First-principles data

the aqueous cleavage of the Si-N bond of Si(NH2)3-N(CH3)SiH3 (a cluster model of SiCN) by water (helped by H3PO4), 3 further explicit waters, etchant at 1 mol/L, associative path
functional: PBE0-D3(BJ)/SMD//B3LYP-D4
remark: this method missed its lab check
Gibbs energy of the eighth intermediate relative to the separated reactants (adduct, 25 °C): -44.5 kJ/mol
Gibbs energy of the product complex relative to the separated reactants (25 °C): -100.2 kJ/mol